{"compound": "Rh(CH2CHCH2)(CO)* decomposition to Rh(CH2CHCH2)* + CO* on an Si-terminated MnP-type RhSi(011) slab with axes labelled so that b < a < c", "method": "harmonic transition-state theory on r²SCAN+rVV10//rev-vdW-DF2", "remark": "the same calculation in rev-vdW-DF2 missed its lab check on barriers; only an estimate, as no saddle converged", "log10 of the forward rate constant in s⁻¹ at 200 °C": -4.5, "log10 of the forward rate constant in s⁻¹ at 300 °C": -1.5, "log10 of the forward rate constant in s⁻¹ at 400 °C": 0.5, "common logarithm of the rate constant of the back reaction in s⁻¹ per site, at 300 °C and unit coverages": 2.9}
{"compound": "(NH2 + H)/Si(100)-(2×1) with one pair on every dimer and all pairs oriented alike along the row", "system": "band of the wag of NH2 bonded to Si (mixed with the Si-N stretch of NH2 bonded to Si; 2 modes per cell) at the reacting site after the step N-H* + HfCl4 → N-HfCl3* + HCl, supercell cross-section 1.2 nm²", "method": "DFT-PBEsol", "remark": "not checked against measurements; the product may have lower forms; rough, from few k-points", "IIR per cell (in-plane, x + y) [km/mol]": 160}
{"compound": "decomposition of the ZnF adsorbate to Zn and F adatoms on tungsten (110)", "method": "harmonic transition-state theory on RPBE//rev-vdW-DF2", "log10 of the forward rate constant in s⁻¹ at 200 °C": 12.3, "log10 of the forward rate constant in s⁻¹ at 300 °C": 12.4, "log10 of the forward rate constant in s⁻¹ at 400 °C": 12.4, "common logarithm of the rate constant of the back reaction in s⁻¹ per site, at 300 °C and unit coverages": 10.6}
{"compound": "Ga(OH)2(H2O)–AsH2 molecule in water", "system": "dash indicates the target bond, before onset of attack", "method": "B3LYP-D4/C-PCM", "length of the Ga–As bond to the leaving group [Å]": 2.428}
{"compound": "organosilicate glass (SiCOH) with two methyl groups to three Si (modelled as Si27C18O45H54)", "system": "reaction Si-CH3 + HBr → Si-Br + CH4 of one molecule with one Si-CH3 bond, at one 1.83 Å bond picked as typical, with the attacked Si bonded to 3 O and 1 C, and the leaving C to 3 H and 1 Si at angles of 109°, 110° and 113° to the bond", "method": "r²SCAN+rVV10", "remark": "the glass is a bond-switching model", "zero-point correction ΔE_ZPE for the intact molecule adjacent to the bond before reaction (vs. isolated molecule and pristine glass) [eV]": 0.05, "ΔZPE of reaction (free gas + empty glass → reacted glass + gas-phase by-product) [eV]": 0.09}
{"compound": "dissociative (e,2e) reaction of gas-phase MoCl3Br leading to neutral MoCl2Br and the Cl⁺ ion", "method": "PBE0-D3(BJ)//ωB97X-D3(BJ)", "remark": "not checked against measurements", "thermochemical threshold at 0 K [eV]": 16.42}
{"compound": "clean wurtzite ZnO(10-10) surface", "system": "reaction ZnCl2(CH3CN)* + CH3CN(g) → ZnCl2(CH3CN)2* at a top Zn atom (originally bonded to 3 O), 1.34 nm^2 surface supercell", "method": "HSE06-D3(BJ)//r²SCAN+rVV10", "remark": "not checked against measurements; a state may be metastable", "reaction energy of the ligand uptake step [eV]": -0.47}
{"compound": "Hf1 Mo1 Si1", "space_group": "Pnma, orthorhombic", "system": "r2SCAN cell and atomic positions, with c > a > b", "method": "r²SCAN + spin-orbit coupling", "ballistic conductance per unit area across the (001) plane [×10¹⁵ S/m²]": 0.321, "ballistic conductance per unit area across the (100) plane [×10¹⁵ S/m²]": 0.331, "ballistic conductance per unit area across the (010) plane [×10¹⁵ S/m²]": 0.297, "ballistic conductance per unit area across the (110) plane [×10¹⁵ S/m²]": 0.313, "ballistic conductance per unit area across the (101) plane [×10¹⁵ S/m²]": 0.325, "ballistic conductance per unit area across the (011) plane [×10¹⁵ S/m²]": 0.299}
{"compound": "zinc-blende Ge0.5Si0.5", "system": "point defect Ni_i, ordered structure, neutral charge state", "method": "DFT-HSE06", "remark": "rough, as an atom is too loosely held to be harmonic", "smallest eigenvalue of the on-site force-constant matrix of Ni [eV/Å²]": 1.1, "intermediate principal value of the onsite force-constant tensor Φii of the nickel atom [eV/Å²]": 6.6, "on-site IFC of Ni (stiffest axis) [eV/Å²]": 6.6}
{"compound": "Cl16 Ti7", "space_group": "Pnnm, orthorhombic", "method": "optB88-vdW//rev-vdW-DF2", "remark": "not checked against measurements; open d shells are described poorly without a U", "Gibbs energy of formation, harmonic approximation, 200 °C, Cl2 pressure 1 bar, from solid Ti [eV atom⁻¹]": -1.526, "Gibbs energy of formation, harmonic approximation, 300 °C, Cl2 pressure 1 bar, from solid Ti [eV atom⁻¹]": -1.469, "Gibbs energy of formation, harmonic approximation, 400 °C, Cl2 pressure 1 bar, from solid Ti [eV atom⁻¹]": -1.412}
{"compound": "bare Ru(0001) surface", "system": "C atom (bonded to 2 H and C, and to 2 Ru of the surface; one of 2 alike) of intact adsorbed C2H4, adsorbed at a surface density of 0.99 × 10¹⁴ per cm²", "method": "r²SCAN+rVV10", "smallest bond length d(C–H) [Å]": 1.09, "largest bond length d(C–H) [Å]": 1.14, "carbon–carbon bond length [Å]": 1.45, "closest C–Ru contact distance to the surface [Å]": 2.18, "d_max(C–Ru) to the surface [Å]": 2.36, "z coordinate relative to the highest non-hydrogen atom of the slab without adsorbate [Å]": 1.9}
{"compound": "gas-phase reaction SnH3(NEt2) → SnH3 + NEt2", "method": "PBE0-D3(BJ)", "remark": "not checked against measurements", "reaction enthalpy for bond cleavage at 298 K [kJ mol⁻¹]": 233.2, "ΔS(298 K, 1 bar) for the reaction [J/(mol K)]": 168}
{"compound": "amorphous HfO2 with 6.7 OH/nm²", "system": "reaction O-H* + Hf(MeCp)2Me2 → O-Hf(MeCp)Me2* + MeCpH (Hf(MeCp)2Me2 = dimethylbis(methylcyclopentadienyl)hafnium) at a full inhibitor layer of butanethiol (bound by BuSH + OH* → C4H9S* + H2O; 3.3 per nm²), simulation cell cross-section 1.19 nm²", "method": "rev-vdW-DF2//r²SCAN+rVV10", "remark": "not checked against measurements; a surface atom is drawn up, over an unknown barrier; one patch of a glass that a learned potential made; the separated products may be too high", "ΔE_rxn (separated reactants → separated products) [eV]": 1.11}
{"compound": "m-phase HfO2 (P21/c) with a silicon content of 6.25% of all cations", "system": "fully relaxed Hf30Si2O64 supercell, one special quasi-random structure", "method": "DFT-r2SCAN", "remark": "not checked against measurements", "one third of the trace of the optical dielectric tensor": 4.46}
{"compound": "scission of HCHO* into CH2* and O* on the (011) face of IrSi terminated by Si (axes b < a < c)", "method": "rev-vdW-DF2", "breaking C-O bond distance at the TS [Å]": 2.23, "imaginary frequency of the transition state (magnitude, rigid slab) [cm-1]": 373, "transition-state net Bader charge of the adsorbate [e]": -1.28, "zero-point energy correction to the forward activation energy [eV]": -0.08}
{"compound": "monoclinic P21/c HfO2 co-doped with Lu (12.5%) and Ta (12.5%) on the cation sublattice", "system": "fully relaxed Hf24Lu4Ta4O64 supercell, one special quasi-random structure", "method": "DFT-r2SCAN", "remark": "not checked against measurements", "total energy difference with respect to the polar Pca2_1 polymorph [meV per formula unit]": -48.3}